Simulation summary

Within SCAN+rVV10, TaFeSb (P63mc) (remark: doubtful) is found to have a directional harmonic mean hole mass ⟨1/mh*⟩⁻¹ of 0.287 m0.
Pb3Cd2S3Te2 (R3m, #160) (uniaxially strained by -1.5% along [1-100]) was studied in r2SCAN, where its effective mass of electrons equals 0.23 m0.
CuHfNS (R-3m) was studied in PET-OMat-S (machine-learned potential), where its average volume per atom equals 14.1 A^3/atom.
Within PBEsol, Co3Au3Sn2 (Pm) (+2% uniaxial strain along [010], other dimensions held) is found to have a ⟨dNN⟩ of 2.629 Å, a shortest bond length from Co to its first coordination sphere of 2.577 Å and a longest Co–neighbour distance in the first coordination sphere of 3.431 Å.
Within r2SCAN, ScHfAu4 intermetallic (C2/m, #12) (+1.5% shear deformation between [001] and [010]) is found to have a DOS near EF (about ±0.2 eV) of 0.198 states/eV per atom, an E(ε) − E(0) of 1.337 meV atom⁻¹ and a tangential stress of 1.558 GPa.
Within HSE06, NaCaTiBiO6 (F-43m, #216) is found to have a formation energy per atom of -2.09 eV atom⁻¹.
Fe2CoPd3Ni2 (R3m) (at 6 GPa) was studied in PBEsol, where its average volume per atom equals 12.1 A^3/atom.
barium tantalum rhodium oxide (BaTaRhO6) (P312, #149) was studied in r2SCAN, where its formation energy per atom equals -2.26 eV atom⁻¹.
Within PET-OMAD-S (machine-learned potential), Pt5Au intermetallic (P4/mmm, #123) is found to have a formation energy per atom of 0.03 eV atom⁻¹.
Within r²SCAN+rVV10, Pd10SeS7 (P1, #1) is found to have a DOS near EF (about ±0.4 eV) of 0.418 states/eV per atom.
Ti2WSn intermetallic (Cmcm, #63) was studied in r2SCAN, where its a-axis length equals 6.301 Å, its unit cell dimension b equals 9.486 Å, its unit cell dimension c equals 4.591 Å, its ρ_calc equals 9.640 g/cm^3, its ⟨dNN⟩ equals 2.739 Å and its shortest bond length from Sn to its first coordination sphere equals 2.758 Å.
LiScTi2O6 (R3) was studied in DD-RSH-CAM, where its theoretical direct band gap equals 6.161 eV.
Within MS-PBEl, vanadium tin selenide (VSn2Se6) (C2/m, #12) (uniaxially strained by +1% along [010]) is found to have a DOS near EF (about ±0.2 eV) of 0.291 states/eV per atom, a spin polarization near the Fermi level of 66.48 % and a maximum local spin moment of 1.470 μ_B.
cerium arsenide (CeAs5) (P21/m, #11) (pressurized to 3 GPa) was studied in HSE06 (remark: doubtful), where its spin polarization near the Fermi level equals 6.87 %.
Within r2SCAN, CaLiGa3 intermetallic (I-4m2, #119) is found to have a DOS near EF (about ±0.2 eV) of 0.328 states/eV per atom, a modulus of rigidity (Hill average) of 37.34 GPa, an E_Hill of 90.56 GPa, an elastic modulus C11 of 104.8 GPa, an elastic modulus C12 of 15.55 GPa and an elastic modulus C13 of 32.69 GPa.
Co2Cu2Ni intermetallic (P-1, #2) (P-1 ordering, 61% unlike pairs) was studied in optPBE-vdW, where its DOS near EF (about ±0.4 eV) equals 1.041 states/eV per atom, its spin polarization near the Fermi level equals -64.93 % and its maximum local spin moment equals 1.563 μ_B.
indium telluride (In2Te3) (Fdd2, #43) (in the unit cell of Sb2Te3) was studied in PBEsol, where its ⟨dNN⟩ equals 2.952 Å and its mean distance d_avg of the 6 nearest atoms from the In site equals 3.059 Å.
KMg2BO3F2 (R32, #155) was studied in PBEsol, where its lowest optical phonon frequency at Γ (imaginary shown as negative) equals -39.73 1/cm, its average ε∞ equals 2.023, its long-wavelength refractive index n∞ averaged over polarisation directions equals 1.422 and its birefringence Δn (ne − no) equals -0.079.
calcium manganese chromium fluoride (Ca2MnCrF10) (P-1, #2) (pressurized to 6 GPa) was studied in r2SCAN, where its maximum local spin moment equals 3.686 μ_B.
Within PBEsol, MgGa2Se3Te (C2) is found to have a formation energy per atom of -0.66 eV atom⁻¹.
Within PBEsol, Cs3O4F (I4/mmm, #139) (pressurized to 8 GPa) is found to have an average volume per atom of 18.9 A^3/atom.
Within PBEsol, scandium zirconium nitride (Sc4ZrN5) (I4/m, #87) ((100) in-plane biaxial strain of +0.5%) is found to have an average volume per atom of 11.3 A^3/atom.
Within TASK, MgCu2SiTe3S (Pc, #7) is found to have a median energy of optical transitions of 5.524 eV.
Within PBEsol, iron cobalt germanide (Fe2CoGe) (P4/mmm, #123) is found to have an average volume per atom of 11.3 A^3/atom.